Simulation summary

Calculations on germanium atoms randomly occupying copper lattice sites in Cu (#225) (12.0 for every 100 atomic sites of the perfect crystal) with PBEsol yield a typical distance from Ge to the nearest Ge of 2.83 Å, a typical distance from Ge to the nearest Cu of 2.49 Å and a typical distance from Cu to the nearest Cu of 2.51 Å.